Computed values

We ran TASK on Si on C's site near the interface of nitrided SiO2 on 4H-SiC(11-20) (6.8 Å into the 4H-SiC from interface 2, at a site bonded to 4 Si) (remark: one site in one model; the same calculation in HSE06 missed its lab check) and found that its ε(+1/0) − E_VBM, 4H-SiC is 0.07 eV.